Calculated properties

Q: What does r2SCAN+rVV10 give for a shorted capacitor of wurtzite ZnO (0001) between IrAl(110) electrodes (8 cation planes thick, CsCl-type IrAl strained to fit the film, abrupt single-domain model) (remark: not checked against measurements; the electrode is strained by up to 6.5%; an electrode reconstructed)?
A: The out-of-plane strain at the film centre with respect to bulk constrained to the same in-plane lattice is 0.1 %.

Task: estimate the r2SCAN+rVV10 result for a shorted capacitor of wurtzite ZnO (0001) between Hf-ended HfN(111) electrodes (8 cation planes thick, rock-salt HfN strained to fit the film, single domain) (remark: not checked against measurements; an interface reacted).
Answer: out-of-plane strain at the film centre with respect to bulk constrained to the same in-plane lattice 0.0 %

Q: What does r2SCAN+rVV10 give for (001)-oriented tetragonal P4mm PbTiO3 sandwiched between SrO-terminated SrRuO3(001) (bottom) and Au(001) (top), with the electrodes shorted (17 cation layers ending in TiO2, cubic perovskite SrRuO3 and fcc Au coherently strained to the film, ideal abrupt interfaces, single-domain, P ↓ spontaneously reversed from P ↑) (remark: not checked against measurements; the top electrode is strained by up to 5.7%)?
A: The out-of-plane strain at the film centre with respect to bulk constrained to the same in-plane lattice is -3.2 %.